DFT results

Within AFQMC, Al3BP4 (Amm2) is found to have a cohesive energy of 4.345 eV per atom.
Within rev-vdW-DF2, KCuCl2 (I-42d) (remark: doubtful: it relaxed to a cell whose proportions differ from the given one's by over 8%; without LO-TO splitting) is found to have a highest phonon wavenumber at q = 0 (without LO–TO splitting) of 248 1/cm.
La4AuAl (P4/mmm) was studied in r²SCAN, where its mean atomic volume equals 30 Å³/atom.
Sn2CGe (P63mc) was studied in HSE06, where its C33 equals 187.2 GPa, its C44 equals 40.43 GPa, its Poisson's ratio (Voigt–Reuss–Hill average) equals 0.263, its empirical-model Hv equals 6.717 GPa, its polycrystalline longitudinal sound velocity equals 4.752 km s⁻¹ and its transverse sound velocity vt of the polycrystalline aggregate equals 2.695 km s⁻¹.
Sc3In3GaN7 (R3m) (+1% biaxial strain in the (0001) plane, other dimensions held) was studied in PBEsol (remark: doubtful), where its total (electronic + ionic) dielectric constant equals 65.
RbMgTlF4 (I4mm) was studied in LDA (remark: doubtful: it includes the strain energy of another functional's geometry), where its formation energy equals -3.0 eV per atom.
Within PBEsol, ordered KBeAs0.25P0.75 (Imm2) (remark: doubtful) is found to have a CBM effective mass of 0.42 m_0.
Within SCAN0, CsLiZrF6 (P312) is found to have a mean atomic volume of 18 Å³/atom.
Within r2SCAN+rVV10, YMnIrGe2 (F222) is found to have an average DOS within approximately ±0.4 eV of the Fermi level of 0.412 states/eV per atom, a spin polarisation in the vicinity of the Fermi level of 47.13 % and a largest atomic spin magnetic moment of 3.554 μB.
Ba2CoAgC (P4/mmm) was studied in r²SCAN, where its lattice parameter a equals 5.862 Å, its length of lattice vector c equals 3.631 Å, its ρ_calc equals 6.035 g cm⁻³, its average nearest-neighbor distance equals 2.588 Å and its mean C–neighbor distance (2 nearest neighbors) equals 1.816 Å.
Within r²SCAN, BaCu2Se2 (I41/amd) (remark: without LO-TO splitting) is found to have a highest phonon wavenumber at q = 0 (without LO–TO splitting) of 306 1/cm.
Within HSE06, CaNiSi2 (C2/m) is found to have a mean atomic volume of 17 Å³/atom.